{"formula": "bare Co(0001)", "case": "ordered monolayer of the thiol C11H24OS (R-SH → RS* + ½ H2, R = 11-hydroxyundecyl), 3.81 molecules per nm², 1 per cell", "xc": "rev-vdW-DF2", "remark": "not checked against measurements; uncertain by about 0.2 μB", "adsorption-induced change in the spin magnetic moment of the ferromagnetic slab [μB per molecule]": -0.6}